gas-phase dissociative ionization e⁻ + Mo(CO)3(CNMe) → Mo(CO)3⁺ + CNMe + 2 e⁻, CNMe: methyl isocyanide by r²SCAN-D4//ωB97X-D3(BJ) (remark: not checked against measurements) → reaction threshold energy from thermochemistry at 0 K 10.10 eV